Crystal	Case	Functional	Remark	Result
otherwise H-covered Si(001) with a (2×1) reconstruction	reaction SiH3CH3(g) → SiH2CH3* + H* (dissociative adsorption) at the two atoms of one dimer (bare Ge and bare Ge), 2.36 nm² cell	transition-state theory on ωB97M-V//r²SCAN+rVV10 with a CCSD(T) cluster correction	r2SCAN+rVV10 missed its lab check on barriers	log10 k (s⁻¹) for barrier crossing from the adsorbed state, 800 °C 9.3; log10 k (s⁻¹) for barrier crossing from the adsorbed state, 1000 °C 9.7
H atom transfer from adsorbed CH3CCH to the Al-terminated θ-CuAl2(001) surface, leaving CH3CC*	-	optB88-vdW//rev-vdW-DF2	not checked against measurements; the surface itself rearranges	reaction energy with each species adsorbed separately 0.83 eV
F at the coincidence-site interface formed by joining Mo(110) to Ru(0001)	one solute atom per 1.05 nm², matched at 15:16 surface cells, rotated by 24.7°, Ru strained by 3% and 0.9%	DFT (r2SCAN)	this method missed its lab check; an idealized interface, with no sites tried inside the Ru	change in ideal work of separation per segregant atom, Rice-Wang thermodynamic model, segregant on the Mo fracture surface (negative if embrittling) -3.82 eV; change in work of separation per unit area (solute on the Mo fracture surface) -0.58 J m⁻²
2H-WSe2	selenium-site oxygen complexed with a hydrogen interstitial, 2H polytype, at the measured lattice, charge -1, atom: O with 1 H at 1.00 Å and 3 W at 2.21 Å, part of the defect	r²SCAN ΔSCF	such values missed their lab check	O 1s core-level shift with respect to O_Se in the 0 charge state 1.06 eV; initial-state O 1s binding-energy shift with respect to the O_Se defect with charge 0 0.62 eV; final-state component of the O 1s CLS (vs. O_Se with q = 0) 0.44 eV